First-principles data

formula & case & functional & remark & result \\
\hline
MeOH adsorbed on zinc-blende ZnS(110), with one H2S for each top Zn, a third of them split into SH and H & coverage 0.82 per nm², intact & r2SCAN+rVV10 & the surface is metastable, as it has a lower form & net Bader charge on the adsorbate -0.01 e; vacuum level shift on adsorption -0.38 eV \\
N2O adsorbed on Ir(111) already carrying 7.8 Cl adatoms per square nanometre & 1.03 nm² cell & rev-vdW-DF2 & the search may have missed a lower arrangement of the layer & net Bader charge on the adsorbate -0.01 e; work function change on adsorption -0.01 eV; highest harmonic wavenumber of the adsorbate 2266 cm-1 \\
Cu atom on the Al-terminated θ-CuAl2(001) surface precovered with 19.2 H/nm² & 1.46 nm² cell & rev-vdW-DF2 & - & net Bader charge on the adsorbate -0.09 e; work function change on adsorption -0.34 eV; highest harmonic wavenumber of the adsorbate 221 cm-1 \\
SiBrN(CH3)2 adsorbed on the Si-terminated HfSi(210) surface (b < c < a) & - & rev-vdW-DF2 & - & net Bader charge on the adsorbate -0.64 e; work function change on adsorption (one adsorbate per 1.07 nm²) -0.45 eV; highest harmonic wavenumber of the adsorbate 3013 cm-1 \\
SiH2Cl2 adsorbed on a silicon-terminated NiSi2(111) slab precovered with 15.6 nickel atoms per nm² & 1.15 nm² cell & rev-vdW-DF2 & an adsorbed state may be short-lived; it may split as it lands & net Bader charge on the adsorbate -0.17 e; work function change on adsorption 0.25 eV; highest harmonic wavenumber of the adsorbate 1754 cm-1 \\
InMe3 adsorbed on bare α-Al2O3(1-102) & coverage 0.82 per nm², intact & r2SCAN+rVV10 & - & net Bader charge on the adsorbate -0.06 e; vacuum level shift on adsorption -0.41 eV \\
CO adsorbed on bare Nb(110) & coverage 0.81 per nm², intact & r2SCAN+rVV10 & - & net Bader charge on the adsorbate -1.57 e; work function change on adsorption 0.01 eV \\
Co(Me-amd)2 adsorbed on Si-terminated CoSi2(111) precovered with 6.1 I per nm² & 1.49 nm² cell, Me-amd: N,N'-dimethylacetamidinate & rev-vdW-DF2 & an adsorbed state may be short-lived; the search may have missed a lower arrangement of the layer & net Bader charge on the adsorbate 0.25 e; work function change on adsorption -0.90 eV; highest harmonic wavenumber of the adsorbate 3047 cm-1 \\